DFT results

| Crystal | System | Functional | Remark | Result |
|---|---|---|---|---|
| gas-phase proton-transfer reaction WOF₄ + HCl → WOClF₃ + HF | - | ωB97M-V//ωB97X-D3(BJ) | this method missed its lab check on activation energies | ΔH‡ (298 K, singlet path, vs. separated reactants) 46.1 kJ mol⁻¹ |
| gas-phase proton-transfer reaction AlH(CH₃)₂ + H₂O₂ → Al(CH₃)₂(OOH) + H₂ | - | ωB97M-V//ωB97X-D3(BJ) | this method missed its lab check on activation energies | ΔH‡ (298 K, singlet path, vs. separated reactants) -22.8 kJ mol⁻¹ |
| gas-phase reaction MoCl5 + Si(NH2)4 → Mo(NH2)Cl4 + SiCl(NH2)3 | second reactant: a molecular model of an amino group; surface modeled: silicon nitride | PBE0-D3(BJ)//ωB97X-D3(BJ) | not checked against measurements; a lower saddle may exist | enthalpy of activation at 298 K (doublet pathway, from separated reactants) -7.0 kJ mol⁻¹ |
| gas-phase oxidative addition Ru(C2H5)Cp(CO) + H2O → RuH(C2H5)Cp(OH)(CO) | - | PBE0-D3(BJ)//ωB97X-D3(BJ) | the same calculation in ωB97M-V missed its lab check on activation energies | ΔH‡ (298 K, singlet path, vs. separated reactants) 99.0 kJ mol⁻¹ |
| gas-phase reaction Ge(OMe)4 → GeH(OMe)3 + HCHO | - | ωB97M-V//PBE0-D3(BJ) | not checked against measurements | single-step enthalpy barrier at 298 K 271.1 kJ mol⁻¹; one-step free-energy barrier, ΔG‡, at T = 298 K and p = 1 bar 271 kJ mol⁻¹; one-step free-energy barrier, ΔG‡, at T = 500 K and p = 1 bar 270 kJ mol⁻¹; one-step free-energy barrier, ΔG‡, at T = 700 K and p = 1 bar 268 kJ mol⁻¹ |
| gas-phase reaction PH2(OiPr) → PH + iPrOH | - | ωB97M(2)//PBE0-D3(BJ) | not checked against measurements; the products need a change of spin | single-step enthalpy barrier at 298 K 262.0 kJ mol⁻¹ |
| the gas-phase silylation Pt(MeCp)(CH3)3 + Si2H6 → Pt(MeCp)(SiH3)(CH3)2 + SiH3CH3 | - | PW6B95-D3(BJ)//ωB97X-D3(BJ) | not checked against measurements; part of the path wasn't followed, so the barrier may be higher; a far lower saddle may exist | ΔH‡ (298 K, singlet path, vs. separated reactants) 144.4 kJ mol⁻¹ |
| gas-phase reaction Ti(N(CH3)2)4 → Ti(CH3NCH2)(N(CH3)2)2 + HN(CH3)2 | - | CCSD(T)//PBE0-D3(BJ) | the same calculation in ωB97M-V missed its lab check on main-group barriers; the saddle lies below the separated products | single-step activation enthalpy at 298 K 148.8 kJ mol⁻¹ |